Calculated properties

* Si2GeSn [P-4m2], +2% biaxial strain in the (001) plane: PBEsol (001) out-of-plane strain -1.703 %
* HfZrNb2O8 [P-4m2], -1% biaxial strain in the (001) plane: PBE (001) out-of-plane strain 0.546 %
* ordered W0.5Mo0.5O3 [P4mm], +1.2% biaxial strain in the (001) plane: PBE (001) out-of-plane strain -1.348 %
* ZnBi2O6 [P42/mnm], +1% biaxial strain in the (001) plane: PBE (001) out-of-plane strain -0.757 %